First-principles data

amorphous HfO2 with 6.7×10¹⁴ OH/cm², reaction O-H* + Hf(MeCp)2Me2 → O-Hf(MeCp)Me2* + MeCpH (Hf(MeCp)2Me2 = dimethylbis(methylcyclopentadienyl)hafnium) at a full inhibitor layer of aniline (bound by aniline + OH* → C6H6N* + H2O; 4.2 per nm²), 1.19 nm² cell
functional: r²SCAN+rVV10
remark: not checked against measurements; from a constrained structure, not a true saddle; one patch of a glass that a learned potential made
energy of the transition state with respect to the separated reactants: 5.88 eV
shift of the transition-state energy by the inhibitor, inhibited less uninhibited surface, each at its best site: 5.93 eV